DFT results

| Crystal | Theory | Remark | 0 K thermochemical threshold energy [eV] |
|---|---|---|---|
| electron-induced loss of a singly charged bromine cation from gas-phase AlClBr leaving neutral AlCl and 2 free electrons | CCSD(T)//ωB97X-D3(BJ) | not checked against measurements | 13.94 |
| dissociative electron ionisation of an isolated SiH2(NH2) molecule into SiH(NH2)⁺, atomic hydrogen and 2 outgoing electrons | ωB97M-V//ωB97X-D3(BJ) | not checked against measurements | 10.53 |